Calculated properties

Q: What does LDA give for sulfur replacing chlorine (S_Cl) in ZrCl3 in P6_3/mcm, no. 193 (1/18 substitution) (remark: doubtful: it includes the strain energy of another functional's geometry)?
A: The substitution energy is 0.4 eV.

Task: estimate the MS2 result for selenium replacing sulfur (Se_S) (next to 3 Mo) in SnMoS4 in P-6m2, no. 187 (1/16 substitution) (remark: doubtful: it includes the strain energy of another functional's geometry).
Answer: substitution energy 0.1 eV

Task: estimate the PET-OMAD-S (machine-learned potential) result for zinc replacing gallium (Zn_Ga) (site 1 of 4) in ordered Ga0.5Al0.5As0.375Sb0.625 in P1, no. 1 (1/8 substitution).
Answer: substitution energy 0.3 eV

Task: estimate the PBE+D4 result for tellurium replacing arsenic (Te_As) (site 5 of 6) in Ga5Al2PAs6 in Cm, no. 8 (1/18 substitution) (remark: doubtful: it includes the strain energy of another functional's geometry).
Answer: substitution energy 1.0 eV